DFT results

- SnGeO4 in Pmn21, No. 31, neutral O vacancy (VO) (next to 2 Ge and 1 Sn), 24 atoms per supercell: HSE06 calculated largest spacing between adjacent energy levels near the Fermi level 1.636 eV, calculated HOMO-LUMO energy gap ΔEHL 1.636 eV